CsLiSO4 [F-43m] | rMGGAC | calculated E_gap 6.55 eV
ZrNb2Si2 [P4/mbm] | rVV10 | calculated E_gap 0.00 eV
Ba2CN2Br2 [C2/m] | DD-RSH-CAM | calculated E_gap 6.42 eV
alpha-Sn, -3% uniaxial strain along [110], other dimensions held | HSE06 (remark: doubtful) | calculated E_gap 0.33 eV [measured: unstrained Sn (α, Fd-3m): band gap 0.0 eV (0 K)]
KCoTe2 [R3m] | ωB97X | calculated E_gap 4.59 eV
TiZr3Pd2 [P4mm] | TM | calculated E_gap 0.00 eV
anatase HfO2 [I41/amd], -2% uniaxial strain along [001] | r²SCAN | calculated E_gap 4.93 eV [measured: unstrained HfO2 (phase not stated): band gap 5.8 eV (approximate value)]
Zr3PdPt2Zn3In3 [Imm2], at 20 GPa | r2SCAN+SOC | calculated E_gap 0.00 eV
BaGa2As2 [R-3m] | r2SCAN+D4 | calculated E_gap 0.00 eV
Ga2BiSbSe4Te2 [Cm], on the lattice of In2BiSbSe4Te2 | rVV10 (remark: doubtful: the gap is so narrow that the bands may be crossed or inverted) | calculated E_gap 0.14 eV
full-Heusler MnRh2Ti, on the lattice of MnRh2Ga | r²SCAN | calculated E_gap 0.00 eV
Ag2CdGeSeTe3 [Cm] | r²SCAN | calculated E_gap 0.15 eV
Ca2CdPd2 [C2/m] | PBEsol | calculated E_gap 0.00 eV
VZn7 [Fm-3m] | HSE06 | calculated E_gap 0.00 eV
InGa2 [I41/amd] | HISS | calculated E_gap 0.00 eV
WCuAl [Fmmm] | HSEsol | calculated E_gap 0.00 eV